Ge₃Te₄ (R-3m) / rVV10 / formation energy: -0.05 eV per atom
NiAuSb (F-43m) / DFT (PBEsol) / formation energy: -0.10 eV per atom
chalcopyrite GaCuTe₂, uniaxially strained by +1.5% along [001] / MACE-MPA-0 (machine-learned potential) / volume: 28.5 Å³ per atom
Cu₂NiAl (Pmm2) / MN12-SX / calculated band gap: 0.00 eV
Ba3Al2MoO9 (P-3m1), at 2 GPa / HSE06 hybrid DFT / calculated band gap: 3.20 eV
MgThI2Br4 (C2/m) / rVV10 / hole mass (harmonic mean over directions): 1.581 m_e / highest zone-centre vibration of the computed cell: 271.6 cm⁻¹ / energy of mixing from MgThI6 and MgThBr6 in the P-31m structure: 3.386 meV/atom
Zn₆STe₅ (C222) / r2SCAN meta-GGA / calculated smallest direct gap: 1.695 eV
ordered GaP₀.₆As₀.₄ (Cm) / DFT (PBEsol) (remark: without LO-TO splitting) / highest zone-center phonon frequency: 367 cm⁻¹
ordered ZnIn₀.₅Ga₁.₅O₄ (R-3m) / HSE06 hybrid DFT / calculated band gap: 3.80 eV
CaAgBi (F-43m) / r2SCAN meta-GGA / lowest optical phonon at the zone centre (negative if imaginary): 103.2 cm⁻¹
InGa4AsN3Sb (Cm) / HSE06 hybrid DFT (remark: doubtful: it includes the strain energy of another functional's geometry) / formation energy: -0.05 eV per atom
Cd₃S₂Te (R3m) / Stillinger-Weber (force field) / volume: 27.6 Å³ per atom
MgYSn2 (P4/mmm), +1.5% shear strain between [001] and [110] / rMS-RPBEl / density of states within about 0.2 eV of the Fermi level: 0.461 states/eV per atom / mean Fermi velocity: 7.151 10⁵ m/s / energy relative to the unstrained cell: 0.525 meV/atom / shear stress: 0.440 GPa
GaAgBa (P4/nmm) / DFT (PBEsol) / elastic constant C33: 25.20 GPa / elastic constant C44: 11.81 GPa / Drude plasma energy (mean over directions): 3.758 eV / Drude plasma energy (in the basal plane): 4.407 eV / Drude plasma energy (along c): 1.880 eV / resistivity times mean free path, ρλ (mean over directions): 16.50 10⁻¹⁶ Ω m²
GaCuIrTi (F-43m) / DFT (PBEsol) / formation energy: -0.51 eV per atom
Zn₄OTeS₂ (P-42m) / DFT-LDA (remark: doubtful: it includes the strain energy of another functional's geometry) / formation energy: -0.80 eV per atom